{"formula": "bare Ru(0001) surface", "case": "band of the rock of CH3 bonded to C (mixed with the O-C stretch of CH bonded to two C and O; the 2nd highest in wavenumber of 4 such; one mode per cell) at the reacting site after the step AlMe2(OiPr) → AlMe(OiPr)* + Me*, A_cell = 1.0 nm²", "xc": "DFT-PBEsol", "remark": "not checked against measurements; the product may have lower forms", "IR intensity per cell from the dynamic dipole normal to the surface [km/mol]": 9.3}
{"formula": "Ga-Zn-O in the amorphous phase (Ga:Zn at. ratio 1:2)", "case": "O atom (bonded to 1 Ga and 2 Zn; 2.69 Å from the defect) at an O vacancy (charge 0; the missing O was bonded to 1 Ga and 3 Zn; nearest metals Zn at 1.4 Å, Ga at 1.7 Å, Zn at 1.9 Å, Zn at 2.4 Å and Zn at 3.4 Å)", "xc": "DFT-r2SCAN", "remark": "such values missed their lab check; a learned potential made the glass", "¹⁷O quadrupolar coupling constant C_Q [MHz]": 4.11, "EFG asymmetry parameter η": 0.42}
{"formula": "monoclinic zirconium dioxide", "sg": "P21/c", "case": "scandium-hydrogen pair (Sc_Zr–H_i), charge -1, spin 1/2, about C1 symmetry, nucleus: Zr with 7 O at 2.13 to 2.26 Å, with the most spin", "xc": "DFT-HSE06", "remark": "hardly checked against measurements for such a metal; this charge is never the stable one; much of the isotropic part may be the PAW potential's error; the isotropic part is numerically unsure by about 3 MHz; the orbital term is left out, and may be large; the isotropic part lacks core polarization", "isotropic component of the ⁹¹Zr hyperfine tensor [MHz]": 73.2}
{"formula": "Ge4SeS3", "sg": "P-1", "case": "B on Ge's site, an ordered alloy, on the 2i site with 2 S + 1 Se neighbours at a mean 2.47 Å", "xc": "r²SCAN+rVV10 with HSE06 band edges", "remark": "a lower state may be missing; a further charge may be stable; this method missed its lab check", "maximum stable charge state [e]": 1, "minimum stable charge q_min [e]": -1}
{"formula": "bond scission in Ni(CH2CHCH2)2* to give Ni(CH2CHCH2)* and CH2CHCH2* on the NiAl(110) slab terminated by Al and Ni and precovered with nickel at 22.4 atoms/nm²", "case": "lateral cell area: 0.94 nm²", "xc": "r²SCAN+rVV10//rev-vdW-DF2", "remark": "the same calculation in rev-vdW-DF2 missed its lab check on clean surfaces' barriers; the barrier may be too high, as the path starts above the reactants' lowest state; the saddle has no imaginary mode on a rigid slab; the surface itself rearranges; may include the slab's own magnetism; the layer rearranges into a higher form than its reference, and a lower one may exist; the saddle is mainly another motion than the bond's breaking; it binds differently on the clean surface", "change in apparent activation energy relative to the clean surface, both measured from the gas phase [eV]": -2.29}
{"formula": "hydroxylated α-Al2O3(0001), with 15.3 bridging OH per nm²", "case": "reaction O-H* + O-B(OH)2* → (O)2B(OH)* + H2O (condensation; following O-H* + BCl3 → O-BCl2* + HCl and then O-BCl2* + H2O → O-BCl(OH)* + HCl and then O-BCl(OH)* + H2O → O-B(OH)2* + HCl; the grafted B is bonded to one O of the surface), lateral cell size 1.37 nm²", "xc": "RPBE//r²SCAN+rVV10", "remark": "not checked against measurements", "activation energy E_a [eV]": 1.70, "reverse barrier from the adsorbed products [eV]": 0.31}
{"formula": "TiO2(001) (anatase, hydroxylated, terminal OH at 4.7 nm⁻²)", "case": "surface Ti atom (bonded to 6 O; 1.4 Å below the adsorbate-free surface's top heavy atom) beside intact adsorbed Si(nPr)(OMe)3, areal coverage of 0.78 per square nanometer", "xc": "HSE06 ΔSCF on r²SCAN+rVV10 geometries", "remark": "its lab check passed, but had no case like this; the real surface's full reconstruction is left out; less sure for a transition metal in a compound", "ΔBE(Ti 2p3/2) vs. the substrate peak [eV]": -0.25}
{"formula": "reaction acac* → CH3CCHC(CH3)O* + O* on Al/Cu-terminated θ-CuAl2(101)", "case": "acac: acetylacetonate", "xc": "optB88-vdW//rev-vdW-DF2", "remark": "not checked against measurements; the surface itself rearranges", "surface reaction energy ΔE, each adsorbate in its own cell [eV]": -0.95}
{"formula": "clean, distorted cubic TaN(100) surface", "case": "N atom (bonded to 2 C and W, and to Ta of the surface; one of 2 alike) of intact adsorbed W(NtBu)2(NMe2)2, areal coverage of 0.65 per square nanometer", "xc": "r²SCAN ΔSCF on r²SCAN+rVV10 geometries", "remark": "its lab check passed, but had no case like this; the thin slab distorts; the surface is metastable, as it has a lower form; the slab is probably too thin, so it may be 0.4 eV off; at best metastable, as a reacted form is lower; a bond of the surface opens", "N 1s BE (vs. E_F, one-point calibration to experiment) [eV]": 399.04, "ΔBE(N 1s) vs. the substrate peak [eV]": 0.62, "initial-state contribution to the N 1s core-level shift relative to the substrate peak [eV]": -0.51, "final-state component of the N 1s CLS (referenced to the substrate line) [eV]": 1.13}
{"formula": "lone Cl atom on free-standing graphene missing two adjacent carbon atoms", "case": "at its landing site", "xc": "r²SCAN+rVV10", "remark": "the spin state depends on the k-mesh", "total magnetic moment [Bohr magnetons]": 0.00}
{"formula": "In-Ga-O in the amorphous phase (In:Ga at. ratio 1:2)", "case": "Ga atom (bonded to 4 O; 3.63 Å from the defect) at an O vacancy with one H 3.4 Å away (charge +1; as H on metal; the missing O was bonded to 1 In and 3 Ga; the metals nearest to the vacant site are Ga at 1.8 Å, Ga at 2.0 Å, Ga at 2.2 Å, In at 2.7 Å and Ga at 3.3 Å)", "xc": "HSE06 on r²SCAN geometries", "remark": "such values missed their lab check; a learned potential made the glass", "NQCC C_Q for Ga-71 [MHz]": -21.9}
{"formula": "zinc-blende boron nitride", "case": "interstitial antimony (Sb_i) diffusion, path: the lowest for long-range travel, charge -1", "xc": "DFT-PBEsol", "remark": "not checked against measurements", "E_mig [eV]": 5.43}
{"formula": "Si(100)-(2×1), with one H on each dimer atom", "case": "band of the C-O stretch of O bonded to C and Ir (mixed with the antisymmetric deformation of CH3 bonded to C; C-C stretch of CH bonded to two C; the lower in wavenumber of 2 such; one mode per cell) at the reacting site after the step Si-H* + Ir(acac)3 → Si-Ir(acac)2* + Hacac, 1.2 nm² cell", "xc": "r²SCAN+rVV10", "remark": "the product may have lower forms", "mean length of the bonds involved in the stretch [angstrom]": 1.281, "k_∥ (Cartesian, interatomic, along the bond) [eV/Å²]": 40.3, "contribution of the assigned motion to the band [%]": 47}
{"formula": "silanol-terminated SiO2 (α-cristobalite, (101) face) with 4.9 single ≡Si–OH sites per nm²", "case": "C atom (in C2H6Ga; bonded to 3 H and C) of the adsorbed product of the step O-GaEt2* → O-GaHEt* + CH2=CH2 (earlier: GaEt3 binds at O-H and loses Et as C2H6), areal coverage of 0.61 per square nanometer", "xc": "r²SCAN ΔSCF on r²SCAN+rVV10 geometries", "remark": "its lab check passed, but had no case like this; the product may have lower forms", "binding energy E_b of the carbon 1s level with respect to the vacuum level of the surface without adsorbates (calibrated to one measured line) [eV]": 289.91}
{"formula": "4H-SiC", "sg": "P63mc", "case": "Al on C's site, on the quasi-cubic site of C, net spin 1 μB at charge +4 and 2 μB at charge +3", "xc": "DFT-r2SCAN", "remark": "it has rearranged away from the named sites; the spin is unsure; a lower electronic state was found; one charge would lose its carrier to a band; such values missed their lab check", "Franck–Condon shift d_FC in charge state +3, from the geometry of charge state +4 [eV]": 1.04}
{"formula": "reaction Ir(cod)(Cp)* → Ir(cyclo[CCH2CH2CHCHCH2CH2CH])(Cp)* + H* on Ir(211)", "case": "cod: 1,5-cyclooctadiene", "xc": "r²SCAN+rVV10//rev-vdW-DF2", "remark": "the same calculation in rev-vdW-DF2 missed its lab check; an adsorbate's ring lies on the surface, and has nearly left its metal; the barrier may be far too high, as the path may not begin at the reactant's lowest pose", "activation barrier relative to the adsorbed reactant [eV]": 1.11}